First-principles data

- NaAg2AlCl6 (No. 146), +2.4% isotropic strain within the (10-10) plane: PET-MAD-S 1.6 (machine-learned potential) energy relative to the unstrained cell 3.253 meV/atom, mean in-plane stress, positive in tension 0.952 GPa
- inverse perovskite Ba3GeO (No. 62), strained +2.4% in shear between [001] and [100]: DFT (r2SCAN) energy relative to the unstrained cell 1.265 meV/atom, shear stress 0.544 GPa